First-principles data

r2SCAN+rVV10 run on MgSiO3 glass, one He atom (remark: not checked against measurements; a learned potential made the glass) finished: solution energy at the most stable site (relative to the free gas, negative if bound, median of 5 cells) = 0.01 eV, zero-point-corrected solution energy at the lowest-energy site (gas-phase reference, negative when bound, median over 5 cells) = 0.05 eV
hybrid DFT (HSE06) run on GaN (gallium nitride), pair made of B replacing Ga and Mn replacing Ga, charge 0, spin 2, about C1 symmetry finished: total boron spin population = 0.01 electrons, total gallium spin population = 0.09 electrons, total manganese spin population = 3.85 electrons, total nitrogen spin population = 0.05 electrons
r2SCAN+rVV10 run on hydroxylated cubic bixbyite In2O3(111) with 3.4 bridging OH groups per nm², reaction O-H* + Ti(NMe2)4 → O-Ti(NMe2)3* + HNMe2 (first ligand exchange), 1.78 nm² cell (remark: this method missed its lab check on barriers; a barrierless path may exist; a lower path may exist; other bonds change too) finished: transition-state energy relative to the adsorbed state = 0.43 eV, relative energy of the transition state (zero = separated reactants) = -1.32 eV, reverse activation energy from the adsorbed products = 1.27 eV, maximum uphill energy along the full pathway through desorption, from any state to any later one = 0.69 eV
r2SCAN+rVV10 run on Ge(110) with adsorbed H covering the rest of the surface, band of the bend of GeH bonded to three Ge (2 modes per cell) beside the reacting site before the step SiH4(g) → SiH3* + H* (at two bonded surface atoms (bare Ge and bare Ge)), 1.4 nm² cell finished: intensity-weighted mean harmonic frequency = 579 cm⁻¹, harmonic frequency ω of the deuterated analog (D for H) = 413 cm⁻¹
PBE0-D3(BJ) run on the gas-phase reaction TiEt4 + H2S → TiEt3(SH) + C2H6 (remark: not checked against measurements; the barrier from the reactants' complex may be much higher) finished: single-step enthalpy barrier at 298 K from separated reactants = 12.1 kJ mol⁻¹
hybrid DFT (HSE06) run on O interstitial near the Al2O3/GaN(0001) interface, 3.2 Å into the GaN from interface 1, the Ga face, (0001), of GaN against Al2O3, bonded to 4 Ga at charge +2, bonded to 2 Ga + 1 N at charge 0 (remark: one site in one model; the defect moves or rebonds away from this site) finished: net spin moment of the cell at charge +2 = 2 μB, length of the shortest bond formed by the O atom, with Ga, charge state +2 = 1.968 Å, IAO charge on the oxygen atom (q = +2) = -0.70 e, highest Hirshfeld atomic spin density, on N, q = +2 = 0.76 μB
DD-PBE0 on HSE06 geometries run on alpha-Al2O3 (R-3c), Ir on Al's site, charge -1, spin 1/2, about C1 symmetry, nucleus: O with 3 Al at 1.77 to 1.89 Å and 1 Ir at 2.20 Å, 2.2 Å from the atom with the most spin finished: ¹⁷O A_iso = -103 MHz, ¹⁷O dipolar hyperfine coupling T (A∥ = a_iso + 2T) = -16.0 MHz, CQ(¹⁷O) = 2.22 MHz, atomic spin population (Voronoi partitioning) = 0.099 electrons
r2SCAN with semicore states run on amorphous In-Ga-Zn oxide (In:Ga:Zn = 4:1:1), O atom (bonded to 1 In, 1 Ga and 1 Zn at 1.82 to 2.11 Å), defect-free, quenched sample 5 (remark: such values missed their lab check; a learned potential made the glass) finished: electric quadrupole coupling constant C_Q of the O-17 nucleus = 4.80 MHz